Task: estimate the DFT (r2SCAN) result for hcp Ru (11-23)[1-100] symmetric tilt grain boundary containing Cu (on the Ru site under the strongest compression, 1 solute/0.83 nm²) (remark: this method missed its lab check).
Answer: segregation energy from substitutional solution in bulk ruthenium (negative when the solute is bound) -0.27 eV